Simulation summary

PBEsol on HSE06 geometries run on AlN (aluminium nitride), B_Al-N_i associate, charge +1, spin 1, about Cs symmetry, nucleus: Al with 4 N at 1.84 to 2.02 Å, 2.02 Å from the atom with the most spin (remark: the ground state is unsure; the isotropic part lacks core polarization) finished: isotropic ²⁷Al hyperfine coupling a = 5.16 MHz, axial ²⁷Al hyperfine coupling b (A∥ = a + 2b) = 2.29 MHz
HSE06 run on α-aluminum(III) oxide, Y_Al-v_O associate, charge +1, spin 1/2, about C1 symmetry, nucleus: Al with 5 O at 1.79 to 1.98 Å, 2.94 Å from the atom with the most spin (remark: the isotropic part lacks core polarization) finished: isotropic ²⁷Al hyperfine coupling a = 48.1 MHz, axial ²⁷Al hyperfine coupling b (A∥ = a + 2b) = 8.17 MHz